Calculated properties

PBEsol on HSE06 geometries run on monoclinic ZrO2, O-site C complexed with Zr-site Hf, +1 charge state, spin-1/2, at the O site with 3 Zr neighbors at an average distance of 2.09 Å, near-C1 symmetry finished: total spin population on the C atoms = 0.64 electrons, total spin population on the Hf atoms = 0.02 electrons, total spin population on the O atoms = 0.25 electrons, total spin population on the Zr atoms = 0.09 electrons